DFT results

## In₂AlGaAs₂Sb₂ [Pm, #6]
HSE06 results
remark: doubtful: it includes the strain energy of another functional's geometry
mixing enthalpy with respect to R3m InGaAsSb and R3m InAlAsSb: 0.416 meV atom⁻¹